First-principles data

Calculations on the Pd interstitial (Pd(i)) in monoclinic Al7GaN8 (Cm) (an ordered alloy, with the pure elements as reservoirs) with HSE (remark: a lower state may be missing; not converged with the cell's size; a hybrid suits this metal reservoir poorly; not checked against measurements) yield a formation energy ΔEf with the Fermi level at the center of the bandgap of 6.57 eV, a q minimizing the formation energy E_f(q) at EF = Eg/2 above the VBM of 0.00 e and a formation energy (charge 0, Fermi level at VBM) of 6.57 eV.
Calculations on interstitial Na in Ga7AlAs8 (F-43m) (an ordered alloy, with the pure elements as reservoirs) with r2SCAN with HSE06 band edges (remark: a lower state may be missing; not checked against measurements) yield a formation energy ΔEf with the Fermi level at the center of the bandgap of 0.60 eV and a q minimizing the formation energy E_f(q) at EF = Eg/2 above the VBM of 1 e.
With r2SCAN with HSE06 band edges, we obtain for a Gd dopant on an Al site (Gd(Al)) in tetragonal AlInP2 (P-4m2) (with the pure elements as reservoirs) (remark: not converged with the cell's size; the guest's 4f shell is frozen; not checked against measurements) a formation energy ΔEf with the Fermi level at the center of the bandgap of -0.37 eV and a q minimizing the formation energy E_f(q) at EF = Eg/2 above the VBM of 0.00 e.
With rev-vdW-DF2 with HSE06 band edges, we obtain for the As interstitial (As(i)) in stibnite S3Sb2 (with the pure elements as reservoirs) (remark: a lower state may be missing; not checked against measurements) a formation energy ΔEf with the Fermi level at the center of the bandgap of 1.25 eV and a q minimizing the formation energy E_f(q) at EF = Eg/2 above the VBM of 1 e.